Simulation summary

- the gas-phase ion-pair formation e⁻ + Co(SiCl3) → Co⁺ + SiCl3⁻ + e⁻: ωB97M-V//ωB97X-D3(BJ) (remark: not checked against measurements) thermochemical threshold energy at 0 K 7.08 eV
- the gas-phase dissociative ionization e⁻ + BCl2(OSiH3) → BCl2⁺ + SiH3O + 2 e⁻: r2SCAN-D4//ωB97X-D3(BJ) (remark: not checked against measurements) thermochemical threshold energy at 0 K 13.53 eV
- the gas-phase dissociative electron attachment e⁻ + ZrCl(OH)2 → ZrCl(OH) + OH⁻: r2SCAN-D4//ωB97X-D3(BJ) (remark: not checked against measurements; a ground state's spin is unsure) thermochemical threshold energy at 0 K 3.96 eV
- electron-impact cracking of MoF(OH) gas to Mo(OH)⁺ + F + 2e⁻: CCSD(T)//ωB97X-D3(BJ) (remark: not checked against measurements) thermochemical threshold energy at 0 K 13.00 eV